Calculated properties

LaAg4Al2, (100) film, about 10 Å thick (on the ordered crystal's own axes), with Li for the outermost Ag / HSEsol / work function Φ: 2.85 eV
full-Heusler Rh2NiSn, (110) facet, 8.6 Å thin film / PBEsol / work function Φ: 4.75 eV
Zr2TiGe2 (P4/mbm), (100) surface, 10.4 Å film / OFR2 / work function Φ: 3.50 eV
Ti4SiBi2 (I4/mcm), (101) surface, 11.1 Å film / HSE06 / work function Φ: 3.76 eV
CoPt3Ni2 (C2/m), (100) facet, 19.4 Å thin film / LDA / work function Φ: 5.43 eV
Y2NiZn (Fm-3m), (110) surface, 4.8 Å film / r2SCAN / work function Φ: 3.19 eV
PtSeTe (P-3m1), sheet, 2 layers / vdW-DF-C09 / work function Φ: 5.12 eV
WAlO4 (Cmmm), (010) facet, 10.0 Å thin film / r2SCAN / work function Φ: 5.13 eV